DFT results

1. 4H-carborundum (P6₃mc, no. 186), defect pair of vanadium incorporated on the silicon sublattice and sulfur incorporated on the carbon sublattice, 4H polytype, charge 0, spin 3/2, on the quasi-cubic site of C and the quasi-cubic site of Si, about Cs symmetry, nucleus: Si with 4 C at 1.81 to 1.91 Å, 3.2 Å from the atom with the most spin, mean of 2 alike: hybrid DFT (HSE06) spin density integrated over the atom's Voronoi cell 0.029 electrons, s contribution to the site's PAW-sphere spin magnetisation 0.006 electrons, p contribution to the site's PAW-sphere spin magnetisation 0.004 electrons, d-orbital spin population in the atom's PAW sphere 0.005 electrons
2. HfZrO4 (Pc), Au on Hf's site, polar orthorhombic phase, Hf and Zr in alternate (001) planes, charge 0, spin 1/2, about C1 symmetry, nucleus: Hf with 7 O at 2.05 to 2.25 Å, 4.56 Å from the atom with the most spin: r2SCAN on HSE06 geometries spin density integrated over the atom's Voronoi cell 0.000 electrons
3. monoclinic hafnium dioxide, Sr_Hf-Nb_Hf associate, charge 0, spin 1/2, about C1 symmetry, nucleus: Hf with 7 O at 2.03 to 2.28 Å, 3.89 Å from the atom with the most spin: DD-PBE0 on HSE06 geometries (remark: this charge is never the stable one) spin density integrated over the atom's Voronoi cell 0.006 electrons
4. zinc-blende GeSi, Fe_Si defect, an ordered alloy, charge 0, spin 2, about C3v symmetry, nucleus: Ge with 3 Si at 2.38 to 2.41 Å and 1 Fe at 2.43 Å, 2.43 Å from the atom with the most spin, mean of 3 alike: hybrid DFT (HSE06) spin density integrated over the atom's Voronoi cell 0.076 electrons, s contribution to the site's PAW-sphere spin magnetisation 0.006 electrons, p contribution to the site's PAW-sphere spin magnetisation 0.016 electrons, d-orbital spin population in the atom's PAW sphere 0.005 electrons
5. gallium(III) arsenide, Zr_Ga defect, charge 0, spin 1/2, about D2 symmetry, nucleus: Ga with 4 As at 2.44 to 2.45 Å, 8.04 Å from the atom with the most spin, mean of 4 alike: PBEsol on HSE06 geometries spin density integrated over the atom's Voronoi cell 0.002 electrons
6. beta-Si3N4 (P63/m), Hf on Si's site next to P on Si's site, charge 0, spin 1/2, about C1 symmetry, nucleus: Si with 4 N at 1.72 to 1.78 Å, 2.88 Å from the atom with the most spin: hybrid DFT (HSE06) (remark: this charge is never the stable one) spin density integrated over the atom's Voronoi cell 0.146 electrons, s contribution to the site's PAW-sphere spin magnetisation 0.002 electrons, p contribution to the site's PAW-sphere spin magnetisation 0.024 electrons, d-orbital spin population in the atom's PAW sphere 0.025 electrons
7. elemental silicon, Se_Si-Ge_Si associate, charge +1, spin 1/2, about C3v symmetry, nucleus: Si with 4 Si at 2.35 to 2.36 Å, 9.96 Å from the atom with the most spin, mean of 3 alike: hybrid DFT (HSE06) (remark: probably depends on the cell's size) spin density integrated over the atom's Voronoi cell 0.005 electrons, s contribution to the site's PAW-sphere spin magnetisation 0.001 electrons, p contribution to the site's PAW-sphere spin magnetisation 0.001 electrons
8. gallium(III) phosphide, Sb_Ga defect, charge -1, spin 1/2, about C3v symmetry, nucleus: P with 3 Ga at 2.32 to 2.35 Å and 1 Sb at 2.59 Å, 2.59 Å from the atom with the most spin, mean of 3 alike: PBEsol on HSE06 geometries spin density integrated over the atom's Voronoi cell 0.052 electrons
9. tetragonal germanium oxide, Ag_Ge defect, charge -1, spin 1, about D2h symmetry, nucleus: Ag with 6 O at 2.04 to 2.06 Å, part of the defect and with the most spin: hybrid DFT (HSE06) spin density integrated over the atom's Voronoi cell 0.944 electrons, s contribution to the site's PAW-sphere spin magnetisation -0.008 electrons, p contribution to the site's PAW-sphere spin magnetisation -0.011 electrons, d-orbital spin population in the atom's PAW sphere 0.979 electrons, f-projected spin magnetization within the atom's PAW sphere -0.001 electrons
10. A-type lanthanum(III) oxide, Si_La-N_O associate, charge +1, spin 1/2, on the O site with 6 La at a mean 2.73 Å, about Cs symmetry, nucleus: La with 6 O at 2.39 to 2.73 Å and 1 N at 2.41 Å, 2.41 Å from the atom with the most spin: PBEsol on HSE06 geometries (remark: this charge is never the stable one) spin density integrated over the atom's Voronoi cell 0.065 electrons
11. germanium, V_Ge-In_Ge associate, at the measured lattice, charge 0, spin 1/2, about C2h symmetry, nucleus: Ge with 4 Ge at 2.45 to 2.48 Å, 4.16 Å from the atom with the most spin, mean of 2 alike: r2SCAN on HSE06 geometries (remark: probably depends on the cell's size; sensitive to the k-mesh) spin density integrated over the atom's Voronoi cell 0.017 electrons
12. cubic yttrium(III) oxide, Ge_Y-Al_Y associate, charge 0, spin 1/2, on the Y site with 6 O at a mean 2.28 Å and the Y site with 6 O at a mean 2.28 Å, about C1 symmetry, nucleus: Y with 6 O at 2.25 to 2.37 Å, 3.79 Å from the atom with the most spin: r2SCAN on HSE06 geometries (remark: this charge is never the stable one) spin density integrated over the atom's Voronoi cell 0.007 electrons
13. rutile titania (P4₂/mnm, no. 136), Tc_Ti defect, charge -1, spin 1, about D2h symmetry, nucleus: Ti with 6 O at 1.86 to 2.05 Å, 2.84 Å from the atom with the most spin, mean of 2 alike: hybrid DFT (HSE06) spin density integrated over the atom's Voronoi cell -0.038 electrons, p contribution to the site's PAW-sphere spin magnetisation -0.001 electrons, d-orbital spin population in the atom's PAW sphere -0.038 electrons
14. indium(III) phosphide, V_In-P_In associate, charge 0, spin 1/2, about Cs symmetry, nucleus: P with 4 In at 2.56 to 2.57 Å, 4.06 Å from the atom with the most spin: DD-PBE0 on HSE06 geometries (remark: a lower, rearranged state exists) spin density integrated over the atom's Voronoi cell 0.041 electrons
15. indium gallium zinc oxide (P2/m, no. 10), Fᵢ-W_In associate, Ga and Zn ordered in rows, charge +1, spin 1/2, on the In site with 6 O at a mean 2.19 Å, about Cs symmetry, nucleus: In with 6 O at 2.12 to 2.32 Å, 3.32 Å from the atom with the most spin, mean of 2 alike: hybrid DFT (HSE06) (remark: sensitive to the k-mesh) spin density integrated over the atom's Voronoi cell 0.001 electrons, s contribution to the site's PAW-sphere spin magnetisation 0.001 electrons
16. quartz (silicon dioxide) (P3₂21, no. 154), P_Si-Hf_Si associate, charge 0, spin 1/2, about C1 symmetry, nucleus: P with 4 O at 1.58 to 1.73 Å, part of the defect and with the most spin: hybrid DFT (HSE06) (remark: this charge is never the stable one) spin density integrated over the atom's Voronoi cell 0.549 electrons, s contribution to the site's PAW-sphere spin magnetisation 0.154 electrons, p contribution to the site's PAW-sphere spin magnetisation 0.190 electrons, d-orbital spin population in the atom's PAW sphere 0.040 electrons
17. zircon-type hafnium orthosilicate, F_O-Al_Si associate, charge -1, spin 1/2, about Cs symmetry, nucleus: Hf with 7 O at 2.14 to 2.32 Å and 1 F at 2.23 Å, with the most spin: DD-PBE0 on HSE06 geometries (remark: this charge is never the stable one) spin density integrated over the atom's Voronoi cell 0.678 electrons
18. monoclinic zirconium oxide, Ta_Zr defect, charge 0, spin 1/2, about C1 symmetry, nucleus: Zr with 7 O at 2.06 to 2.27 Å, 3.47 Å from the atom with the most spin: PBEsol on HSE06 geometries spin density integrated over the atom's Voronoi cell 0.029 electrons
19. magnesia, Ti_Mg-F_O associate, charge +1, spin 1, about C4v symmetry, nucleus: Ti with 5 O at 2.13 to 2.16 Å and 1 F at 2.24 Å, part of the defect and with the most spin: DD-PBE0 on HSE06 geometries spin density integrated over the atom's Voronoi cell 1.696 electrons
20. tetragonal strontium titanium oxide, Re_Ti defect, charge 0, spin 3/2, about C4h symmetry, nucleus: Re with 6 O at 1.99 Å, part of the defect and with the most spin: r2SCAN on HSE06 geometries (remark: some of the distortion may be the host's own) spin density integrated over the atom's Voronoi cell 1.758 electrons
21. C (Fd-3m), Si on C's site next to a vacancy of C, charge -1, spin 1/2, about C2h symmetry, nucleus: C with 3 C at 1.51 to 1.54 Å and 1 Si at 1.98 Å, with the most spin, mean of 4 alike: r2SCAN on HSE06 geometries spin density integrated over the atom's Voronoi cell 0.154 electrons